Simulation summary

1. nitrogen substituting for oxygen near the interface of amorphous Al<sub>2</sub>O<sub>3</sub> on amorphous InGaZnO<sub>4</sub>, 0.4 Å from interface 2 in a-Al<sub>2</sub>O<sub>3</sub>, coordinated by 2 Al and 2 In: r²SCAN (remark: one site in one model; a metastable level in HSE06; the glass itself may hold the carrier; includes a wider rearrangement of the stack; the same calculation in HSE06 missed its lab check) thermodynamic charge-state transition energy (+2/+1) measured from the valence band top of amorphous InGaZnO<sub>4</sub> 1.12 eV, thermodynamic charge-state transition energy (+1/0) measured from the valence band top of amorphous InGaZnO<sub>4</sub> 0.97 eV
2. Ga_i near the amorphous SiO<sub>2</sub>/amorphous InGaZnO<sub>4</sub> interface, model 2, 2.3 Å inside a-SiO<sub>2</sub> from interface 2, O coordination number 4 (q = +3) and 1 (q = +1): r²SCAN (remark: one site in one model; a metastable level in HSE06; its depth differs with its charge; the same calculation in HSE06 missed its lab check) thermodynamic charge-state transition energy (+2/+1) measured from the valence band top of amorphous InGaZnO<sub>4</sub> 1.01 eV
3. tungsten substituting for gallium near the interface of amorphous HfO<sub>2</sub> on amorphous InGaZnO<sub>4</sub>, within non-crystalline InGaZnO<sub>4</sub>, 2.8 Å from interface no. 1: HSE06 (remark: one site in one model; one charge is only metastable; the glass itself may hold the carrier; includes a wider rearrangement of the stack) thermodynamic charge-state transition energy (+3/+1) measured from the valence band top of amorphous InGaZnO<sub>4</sub> 3.08 eV